Simulation summary

We ran RPBE on r²SCAN geometries on the Au(Ta) defect in Ta2C (space group P-3m1) (chemical-potential range limited by precipitation of the pure elements or by vacancies forming spontaneously, without other compounds as competing phases) (remark: not checked against measurements) and found that its solution energy (Ta-rich, Au from bulk Au) is 3.43 eV and its solution energy (C-rich, Au from bulk Au) is 2.44 eV.
We ran rev-vdW-DF2 on r²SCAN+rVV10 geometries on one CO molecule in a-GeS2 (most favorable site in one cell, center to nearest glass atom 3.04 Å before insertion, shortest contact after insertion 3.13 Å for O–S) (remark: not checked against measurements; a learned potential made the glass) and found that its solution energy (from the free gas, negative if bound) is -0.12 eV.
When the Ga(Si) defect in CoSi2 (space group Fm-3m) (chemical-potential range limited by precipitation of the pure elements or by vacancies forming spontaneously, without other compounds as competing phases) is calculated with DFT (r2SCAN) (remark: not checked against measurements), the solution energy (Co-rich, Ga from bulk Ga) is 0.15 eV and the solution energy (Si-rich, Ga from bulk Ga) is 0.76 eV.
When interstitially incorporated Ru in amorphous ZrSiO4 (charge q = +3, EF − E_VBM = Eg/2, mean of the per-cell minimum-energy sites) is calculated with PBEsol on r²SCAN geometries (remark: not checked against measurements; a learned potential made the glass), the solution energy (against bulk Ru) is 3.95 eV and the solution energy (against a free Ru atom) is -3.81 eV.
When the W(Al) defect in Ni2Al3 (space group P-3m1) (lowest of the nonequivalent sites, elemental-reference or zero-vacancy-energy bounds for the rich limits, equilibrium with other compounds disregarded) is calculated with PBEsol on r²SCAN geometries (remark: not checked against measurements), the solution energy (Ni-rich, W from bulk W) is 1.47 eV and the solution energy (Al-rich, W from bulk W) is 2.51 eV.
When an extra Ag atom in amorphous Si2N2O (charge +1, Fermi level at mid-gap, mean over cells' lowest sites) is calculated with PBEsol on r²SCAN geometries (remark: not checked against measurements; a learned potential made the glass; the guest binds to a flaw of the glass in some cells; this method may prefer other sites), the solution energy (against bulk Ag) is 1.71 eV and the solution energy (against a free Ag atom) is -1.37 eV.
We ran DFT (r2SCAN) on the Pd(i) defect in TaB2 (space group P6/mmm) (remark: not checked against measurements; the ideal crystal is unstable in this method; it pushes an atom of B off its site) and found that its solution energy (against bulk Pd) is 6.64 eV.
When the Ni(N) defect in VN (space group P-6m2) (chemical-potential range limited by precipitation of the pure elements or by vacancies forming spontaneously, without other compounds as competing phases) is calculated with optB86b-vdW on r²SCAN geometries (remark: not checked against measurements), the solution energy (V-rich, Ni from bulk Ni) is 4.84 eV and the solution energy (N-rich, Ni from bulk Ni) is 7.58 eV.
When interstitially incorporated In in amorphous Y2O3 (in the 0 charge state, mean over the most stable site of each cell) is calculated with DD-PBE0 on r²SCAN geometries (remark: not checked against measurements; a learned potential made the glass), the solution energy (against a free In atom) is -0.22 eV.
When the Ru(Sc) defect in ScAl (space group Pm-3m) is calculated with DFT (r2SCAN) (remark: not checked against measurements; may not be converged with the cell's size), the solution energy (against bulk Ru and bulk Sc) is 0.44 eV.
When one B atom captured by the N monovacancy in Ta4N5 (space group I4/m) (energetically preferred inequivalent N site, B surrounded by 5 Ta, with vacancy formation, relative to α-rhombohedral B and elemental N) is calculated with RPBE on rescaled r²SCAN geometries (remark: not checked against measurements), the solution energy (without zero-point energy) is 1.58 eV.
When an extra Pd atom in amorphous W64B20N16 (relaxed from the largest voids, mean over sites) is calculated with RPBE on r²SCAN geometries (remark: not checked against measurements; a learned potential made the glass), the solution energy (against bulk Pd) is 0.76 eV.